We ran rev-vdW-DF2 on Al(N(CH3)2)2(MeCp) adsorbed on Al-terminated D023-ZrAl3(110) (remark: this method missed its lab check on binding energies) and found that its harmonic Gibbs free energy of adsorption at 10 Pa and 200 °C is -1.36 eV, its harmonic Gibbs free energy of adsorption at 10 Pa and 300 °C is -1.01 eV and its harmonic Gibbs free energy of adsorption at 10 Pa and 400 °C is -0.67 eV.
When Al(acac)(CH3)2/Rh(100) (acac: acetylacetonate) is calculated with rev-vdW-DF2 (remark: this method missed its lab check on binding energies), the harmonic Gibbs free energy of adsorption at 10 Pa and 200 °C is -0.83 eV, the harmonic Gibbs free energy of adsorption at 10 Pa and 300 °C is -0.49 eV and the harmonic Gibbs free energy of adsorption at 10 Pa and 400 °C is -0.16 eV.
When MoOBr on the Mo/Si-terminated (110) surface of tetragonal MoSi2 is calculated with optB88-vdW//rev-vdW-DF2 (remark: the same calculation in rev-vdW-DF2 missed its lab check on binding energies), the harmonic Gibbs free energy of adsorption at 10 Pa and 200 °C is -3.95 eV, the harmonic Gibbs free energy of adsorption at 10 Pa and 300 °C is -3.65 eV and the harmonic Gibbs free energy of adsorption at 10 Pa and 400 °C is -3.35 eV.
We ran rev-vdW-DF2 on SiCl2I2 on Si-terminated Mo5Si3(110) (remark: this method missed its lab check on binding energies) and found that its harmonic Gibbs free energy of adsorption at 10 Pa and 200 °C is 0.54 eV, its harmonic Gibbs free energy of adsorption at 10 Pa and 300 °C is 0.80 eV and its harmonic Gibbs free energy of adsorption at 10 Pa and 400 °C is 1.06 eV.
We ran r²SCAN+rVV10//rev-vdW-DF2 on Al(C2H5)2Cl on the Al/Co-terminated (110) surface of CoAl (remark: the same calculation in rev-vdW-DF2 missed its lab check on binding energies; the slab's lower magnetic state isn't used) and found that its harmonic Gibbs free energy of adsorption at 10 Pa and 300 °C is -0.38 eV and its harmonic Gibbs free energy of adsorption at 10 Pa and 400 °C is -0.11 eV.
When Ru(CO)5_ads on ruthenium (0001) is calculated with rev-vdW-DF2 (remark: this method missed its lab check on binding energies; a ligand is bound by another atom than usual; some starts fell apart, so it may be short-lived), the harmonic Gibbs free energy of adsorption at 10 Pa and 200 °C is -3.05 eV, the harmonic Gibbs free energy of adsorption at 10 Pa and 300 °C is -2.73 eV and the harmonic Gibbs free energy of adsorption at 10 Pa and 400 °C is -2.42 eV.
We ran optB88-vdW//rev-vdW-DF2 on AlH2(acac) adsorbed on Al/Cu-terminated θ-CuAl2(101) (acac: acetylacetonate) (remark: the same calculation in rev-vdW-DF2 missed its lab check on binding energies) and found that its harmonic Gibbs free energy of adsorption at 10 Pa and 200 °C is -0.11 eV, its harmonic Gibbs free energy of adsorption at 10 Pa and 300 °C is 0.21 eV and its harmonic Gibbs free energy of adsorption at 10 Pa and 400 °C is 0.52 eV.
We ran rev-vdW-DF2 on Al(C2H5)3 on Al/Cu-terminated η2-CuAl(001) (axis setting b < c < a) (remark: this method missed its lab check on binding energies; some starts fell apart, so it may be short-lived) and found that its harmonic Gibbs free energy of adsorption at 10 Pa and 200 °C is -0.06 eV, its harmonic Gibbs free energy of adsorption at 10 Pa and 300 °C is 0.23 eV and its harmonic Gibbs free energy of adsorption at 10 Pa and 400 °C is 0.52 eV.
When Ti(C6H6)2 on the Si/Ti-terminated (0001) surface of Ti5Si3 is calculated with optB88-vdW//rev-vdW-DF2 (remark: the same calculation in rev-vdW-DF2 missed its lab check on binding energies), the harmonic Gibbs free energy of adsorption at 10 Pa and 200 °C is -1.09 eV, the harmonic Gibbs free energy of adsorption at 10 Pa and 300 °C is -0.79 eV and the harmonic Gibbs free energy of adsorption at 10 Pa and 400 °C is -0.49 eV.
We ran rev-vdW-DF2 on SiF2 adsorbed on Si-terminated ZrSi2(021) (axes c < a < b) (remark: this method missed its lab check on binding energies) and found that its harmonic Gibbs free energy of adsorption at 10 Pa and 200 °C is -0.80 eV, its harmonic Gibbs free energy of adsorption at 10 Pa and 300 °C is -0.55 eV and its harmonic Gibbs free energy of adsorption at 10 Pa and 400 °C is -0.29 eV.
We ran r²SCAN+rVV10//rev-vdW-DF2 on SiF3CH3* on NiSi(010) (Ni/Si termination, cell with b < a < c) (remark: the same calculation in rev-vdW-DF2 missed its lab check on binding energies) and found that its harmonic Gibbs free energy of adsorption at 10 Pa and 200 °C is 0.79 eV, its harmonic Gibbs free energy of adsorption at 10 Pa and 300 °C is 1.01 eV and its harmonic Gibbs free energy of adsorption at 10 Pa and 400 °C is 1.23 eV.
When (CH3)3CNH2 on the Hf/N-terminated (100) surface of HfN is calculated with optB88-vdW//rev-vdW-DF2 (remark: the same calculation in rev-vdW-DF2 missed its lab check on binding energies), the harmonic Gibbs free energy of adsorption at 10 Pa and 200 °C is -0.10 eV, the harmonic Gibbs free energy of adsorption at 10 Pa and 300 °C is 0.15 eV and the harmonic Gibbs free energy of adsorption at 10 Pa and 400 °C is 0.41 eV.
We ran rev-vdW-DF2 on Al(N(CH3)2)2(Me-amd) adsorbed on Al-terminated RuAl(100) (Me-amd: N,N'-dimethylacetamidinate) (remark: this method missed its lab check on binding energies) and found that its harmonic Gibbs free energy of adsorption at 10 Pa and 400 °C is -0.13 eV.
We ran optB88-vdW//rev-vdW-DF2 on Al(C2H5)F2 on Al-terminated NiAl(100) (remark: the same calculation in rev-vdW-DF2 missed its lab check on binding energies) and found that its harmonic Gibbs free energy of adsorption at 10 Pa and 200 °C is -1.28 eV, its harmonic Gibbs free energy of adsorption at 10 Pa and 300 °C is -1.00 eV and its harmonic Gibbs free energy of adsorption at 10 Pa and 400 °C is -0.73 eV.
We ran rev-vdW-DF2 on CpH adsorbed on Ir(100) (remark: this method missed its lab check on binding energies) and found that its harmonic Gibbs free energy of adsorption at 10 Pa and 200 °C is -1.63 eV, its harmonic Gibbs free energy of adsorption at 10 Pa and 300 °C is -1.34 eV and its harmonic Gibbs free energy of adsorption at 10 Pa and 400 °C is -1.05 eV.
We ran rev-vdW-DF2 on AlH3(N(CH3)3) adsorbate on the Al-terminated (10-11) surface of Ni2Al3 (remark: this method missed its lab check on binding energies) and found that its harmonic Gibbs free energy of adsorption at 10 Pa and 200 °C is -0.67 eV, its harmonic Gibbs free energy of adsorption at 10 Pa and 300 °C is -0.39 eV and its harmonic Gibbs free energy of adsorption at 10 Pa and 400 °C is -0.11 eV.
We ran rev-vdW-DF2 on SiFI3 adsorbed on Si-terminated HfSi(210) (axes b < c < a) (remark: this method missed its lab check on binding energies; an adsorbate has partly split; some starts fell apart, so it may be short-lived) and found that its harmonic Gibbs free energy of adsorption at 10 Pa and 200 °C is -1.47 eV, its harmonic Gibbs free energy of adsorption at 10 Pa and 300 °C is -1.22 eV and its harmonic Gibbs free energy of adsorption at 10 Pa and 400 °C is -0.97 eV.
We ran rev-vdW-DF2 on Ir(C2H4)2Cp adsorbed on Si-terminated IrSi(011) (axes b < a < c) (remark: this method missed its lab check on binding energies) and found that its harmonic Gibbs free energy of adsorption at 10 Pa and 200 °C is -0.23 eV, its harmonic Gibbs free energy of adsorption at 10 Pa and 300 °C is 0.10 eV and its harmonic Gibbs free energy of adsorption at 10 Pa and 400 °C is 0.42 eV.
When surface-bound W(C6H6)2 on silicon-terminated tetragonal WSi2(112) is calculated with rev-vdW-DF2 (remark: this method missed its lab check on binding energies), the harmonic Gibbs free energy of adsorption at 10 Pa and 200 °C is 0.15 eV.
We ran r²SCAN+rVV10//rev-vdW-DF2 on the SiI3CH3–TiSi2(131) adsorption system (Strukturbericht C54 substrate, Si/Ti termination, Miller indices in the a < b < c setting) (remark: the same calculation in rev-vdW-DF2 missed its lab check on binding energies; an adsorbate has partly split; some starts fell apart, so it may be short-lived) and found that its harmonic Gibbs free energy of adsorption at 10 Pa and 200 °C is -1.34 eV, its harmonic Gibbs free energy of adsorption at 10 Pa and 300 °C is -1.08 eV and its harmonic Gibbs free energy of adsorption at 10 Pa and 400 °C is -0.83 eV.
We ran optB88-vdW//rev-vdW-DF2 on CH3CHNCH3 on the Co/Si-terminated (110) surface of CoSi2 (remark: the same calculation in rev-vdW-DF2 missed its lab check on binding energies) and found that its harmonic Gibbs free energy of adsorption at 10 Pa and 200 °C is -0.36 eV, its harmonic Gibbs free energy of adsorption at 10 Pa and 300 °C is -0.08 eV and its harmonic Gibbs free energy of adsorption at 10 Pa and 400 °C is 0.19 eV.